Simulation summary

Rb3Sc2PuSe6 (C2/m) was studied in r2SCAN+rVV10, where its magnetisation equals 0.17 T.